Simulation summary

Within r²SCAN+rVV10, a surface O atom (bonded to 3 Al, and to Hf of the adsorbate; 1.3 Å below the adsorbate-free surface's top heavy atom) beside the adsorbed product of the step O-H* + HfCl4 → O-HfCl3* + HCl on hydroxylated α-Al2O3(1-102), with 4.1 terminal OH and 4.1 bridging OH per nm² (coverage 0.82 per nm²) (remark: the product may have lower forms) is found to have a shortest O-Al bond distance of 1.87 angstrom, an O-Al bond length (max) of 1.96 angstrom and an interatomic distance of the O-Hf bond (substrate to adsorbate) of 2.06 angstrom.